Calculations on SiF2/Ru(0001) with detailed balance with unit sticking on rev-vdW-DF2 (remark: this method missed its lab check on binding energies) yield a log10 of the desorption rate constant in s⁻¹ (200 °C) of -11.9, a log10 of the desorption rate constant in s⁻¹ (300 °C) of -6.9 and a log10 of the desorption rate constant in s⁻¹ (400 °C) of -3.5.
With PBEsol (partly with r2SCAN force constants) + T-matrix and Boltzmann transport, we obtain for nitrogen at a substitutional site in carbon (Fd-3m) (neutral, 1 unpaired electron, 1e20 defects/cm³) (remark: the same calculation in r2SCAN missed its lab check; leaves out scattering by the defect's spin or reorientation; from a small supercell, whose images affect the defect strongly) a lattice thermal conductivity at 300 K (with only the defect's mass change) of 2220 W/(m K) and a lattice thermal conductivity at 300 K (with only the defect's force-constant change) of 1180 W/(m K).
Calculations on a gain peak (mostly the O-H stretch of hydrogen-bonded OH bonded to Si) in the infrared difference spectrum (after less before, reacting groups only, field normal to the surface, 20 cm-1 line width) of the step Hf-O-H* + ZrCl4 → Hf-O-ZrCl3* + HCl (earlier: HfCl4 binds at O-H and loses Cl as HCl, then H2O replaces the grafted group's Cl with OH, releasing HCl (three times)) on α-cristobalite SiO2(101) with 4.9 single silanols per nm² (1.6 nm² cell) with r2SCAN+rVV10 (remark: such values missed their lab check in r2SCAN+rVV10; the product may have lower forms) yield a harmonic wavenumber of 3539 cm-1.
Calculations on the bcc Mo(110) / 9 atomic planes of O-terminated monoclinic MoO2(010) / bcc Mo(110) junction (listed from the bottom up, matched at 12:3:12 surface cells, strained by up to 2.8%, each crystal's close-packed rows turned from the last one's by 12° then 12°) with r²SCAN (remark: an idealized interface; a layer is distorted or partly rebuilt; a lower structure may exist) yield a net Bader charge per area of the lower Mo of 5.2 e/nm², a net Bader charge per area of the MoO2 of -10.3 e/nm² and a net Bader charge per area of the upper Mo of 5.2 e/nm².
Calculations on a Si dangling bond (backed by two Si and one Ge, a centre of the Pb family) near the interface of SiO2 on pseudomorphic Si0.75Ge0.25(001) with the in-plane lattice constant of Si (0.9 Å into the Si0.75Ge0.25 from interface 1, total charge 0, reaction: Si-H + H2O → Si-OH + H2) with HISS (remark: one path at one site in one model; an end point may not be fully relaxed; not checked against measurements) yield a reverse barrier of 1.97 eV.
Calculations on an In atom (with a share of the trapped electrons; neighbours O at 2.10, 2.15, 2.25 and 2.30 Å; nearest metal In at 2.84 Å; 1.83 Å from the defect) at an O vacancy (charge 0; the missing O was bonded to 4 In; nearest metals In at 1.7 Å, In at 1.8 Å, In at 2.5 Å, Zn at 2.9 Å and In at 2.9 Å) in amorphous In-Zn oxide (In:Zn = 1:2) with r²SCAN (remark: such values missed their lab check, which had only other elements; a learned potential made the glass; includes a lasting rearrangement of the glass) yield a quadrupole coupling C_Q of ¹¹⁵In of 290 MHz and a field-gradient asymmetry η of 0.18.
Calculations on an O vacancy near the interface of amorphous Al2O3 on amorphous In3GaZn2O8 (0.4 Å into the amorphous Al2O3 from interface 1, total charge +1, reaction: H in the O vacancy → the vacancy + H on a nearby anion) with r2SCAN + harmonic transition-state theory (remark: one path at one site in one model; only H's modes are counted; no tunnelling; not checked against measurements) yield a kinetic isotope effect on the forward rate, hydrogen over deuterium (at 125 °C) of 1.7, a kinetic isotope effect on the forward rate, hydrogen over deuterium (at 400 °C) of 1.5, a kinetic isotope effect on the reverse rate, hydrogen over deuterium (at 125 °C) of 4.3 and a kinetic isotope effect on the reverse rate, hydrogen over deuterium (at 400 °C) of 2.4.
Calculations on the gas-phase dissociative ionization e⁻ + SO(OH)2 → SO2(OH)⁺ + H + 2 e⁻ (parent molecule: sulfurous acid) with PBE0-D3(BJ)//ωB97X-D3(BJ) (remark: not checked against measurements) yield a thermochemical threshold energy at 0 K of 13.18 eV.